First-principles data

| Crystal | Space group | Method | Result |
|---|---|---|---|
| intermetallic SrAuSn$_{2}$ | P2$_{1}$/m, #11 | r2SCAN meta-GGA | density of states at the Fermi energy 0.30 per eV per atom |
| intermetallic Ca$_{2}$GaAl | Cmcm, #63 | r2SCAN meta-GGA | shear modulus μ 31.1 GPa; elastic modulus 75.8 GPa; Poisson ratio (ν) 0.22; density ρ 2.99 g cm⁻³; B 44.6 GPa; universal elastic anisotropy index 0.49 |
| C$_{5}$H$_{10}$Cl$_{3}$MoO$_{2}$ | P-1, #2 | r2SCAN+rVV10 | stiffness coefficient c$_{24}$ -1.5 GPa; stiffness coefficient c$_{25}$ 0.6 GPa; stiffness coefficient c$_{26}$ 1.3 GPa; stiffness coefficient c$_{34}$ 0.5 GPa; stiffness coefficient c$_{35}$ -2.4 GPa; stiffness coefficient c$_{36}$ -0.6 GPa |
| KAg2HfF8 | P-1 | r2SCAN meta-GGA | V/N 16 Å^3/atom |
| intermetallic V$_{5}$Mn | Cmmm, #65 | r2SCAN meta-GGA | main component V$_{zz}$ of the EFG tensor at Mn 2.44 ×10²¹ V/m²; manganese electric field gradient (EFG) asymmetry parameter 0.04; Mn NQCC (absolute value) 19.5 MHz; Mn NQR frequency ν$_{NQR}$ (highest line) 5.84 MHz |
| AgAuF$_{2}$ (silver gold fluoride) | R-3m, #166 | r2SCAN meta-GGA | threshold photon energy ħω_ib for interband absorption 2.81 eV; opaque-surface solar absorptance α$_{sol}$ 81 %; fraction of daylight transmitted by a 10-nm-thick film 85 %; hyperbolic window width 0.00 eV; average interband ε₂ between 800 and 2500 nm 0.05 |
| intermetallic CaAg$_{2}$ZnGa | Imm2, #44 | r2SCAN meta-GGA | main component V$_{zz}$ of the EFG tensor at Ca 1.15 ×10²¹ V/m²; calcium electric field gradient (EFG) asymmetry parameter 0.92; Ca NQCC (absolute value) 1.13 MHz; Ca NQR frequency ν$_{NQR}$ (highest line) 0.220 MHz; main component V$_{zz}$ of the EFG tensor at Zn 2.46 ×10²¹ V/m²; zinc electric field gradient (EFG) asymmetry parameter 0.98 |
| KPuN2 | R-3m | r2SCAN meta-GGA | orbital-resolved DOS at E$_{F}$ for Pu 6d (eV⁻¹ per Pu atom) 0.067; orbital-resolved DOS at E$_{F}$ for Pu 5f (eV⁻¹ per Pu atom) 1.03; orbital-resolved DOS at E$_{F}$ for N 2p (eV⁻¹ per N atom) 0.13 |
| BaAgB3S6 | Cc | r2SCAN meta-GGA | band center ε_3p − E$_{VBM}$ of occupied S states -2.92 eV |
| Cr3S4 | P63/m | r2SCAN meta-GGA | density of states at the Fermi energy 0.45 per eV per atom |
| Li2B6O9F2 | Cc | r2SCAN shifted to the HSE06 gap | long-wavelength index of refraction 1.50; high-frequency dielectric constant ε$_{∞}$ 2.25; refractive index at 589 nm 1.51; long-wavelength refractive-index anisotropy 0.062; optical birefringence at 589 nm 0.064; Abbe number 88 |
| NaCl-type ytterbium(II) selenide | - | r2SCAN+rVV10 | density of states at the Fermi energy 0.47 per eV per atom |